Compound & System & Theory & Remark & ¹⁷O QCC (C_Q) [MHz] \\
\hline
amorphous InGaZnO4 & O atom (bonded to 1 In and 2 Ga; 3.98 Å from the defect) at interstitial H (charge -1; as H on metal; nearest metals Ga at 1.7 Å, Zn at 1.7 Å, Ga at 3.0 Å, In at 3.3 Å and Ga at 3.4 Å) & LAK on r2SCAN geometries & such values missed their lab check; a learned potential made the glass; the structure isn't a minimum in HSE06; usually not the lowest form at this charge & 4.22 \\